Calculated properties

Task: estimate the r²SCAN result for EuPtIn (Pnma).
Answer: largest magnetic moment from the spin density integrated over an atomic sphere 6.76 Bohr magnetons and energy of the most stable non-altermagnetic spin configuration with respect to the most stable altermagnetic one -9.2 meV per magnetic atom

Task: estimate the r²SCAN result for HfNi9Ga2 (P4/mmm).
Answer: magnetic moment 0.14 Bohr magnetons per atom

Q: What does r²SCAN+rVV10 give for InIr4Te8 (F-43m)?
A: The plasma frequency is 1.31 eV, the root-mean-square Fermi velocity is 1.38 ×10⁵ m/s and the product of resistivity and mean free path is 44.3 ×10⁻¹⁶ Ω m².

Q: What does HSE06 give for InGeBr3 (Cmcm)?
A: The calculated Eg^dir is 2.47 eV and the calculated band gap including spin-orbit coupling is 2.36 eV.

Task: estimate the r²SCAN result for Y5Ag4Ga (P4/mmm).
Answer: N(EF) 0.58 per eV per atom

Q: What does HSE06 give for CsPb2F7 (Cmmm)?
A: The calculated band gap is 0.00 eV.

Q: What does r²SCAN shifted to the HSE06 gap give for Nb2RhIrSn2 (Pm)?
A: The static refractive index n(0) is 4.32, the high-frequency dielectric constant ε∞ is 18.7, the n(589 nm) is 6.07, the double refraction at long wavelengths is 0.001, the double refraction for 589 nm light is 0.016 and the direct absorption edge (α = 1 μm⁻¹) is 1.66 eV.

Q: What does r²SCAN give for Ca3Au7Si4 (Imm2)?
A: The N(EF) including spin-orbit coupling is 0.31 per eV per atom.